Simulation summary

Task: estimate the PET-OMat-S (machine-learned potential) result for Mo$_3$Ag intermetallic (Pm-3m).
Answer: lowest optical phonon at the zone centre (negative if imaginary) 127.3 cm⁻¹

Q: What does SevenNet-l3i5 (machine-learned potential) give for SiZrO$_4$ (I-4m2)?
A: The lowest optical phonon at the zone centre (negative if imaginary) is -116.0 cm⁻¹.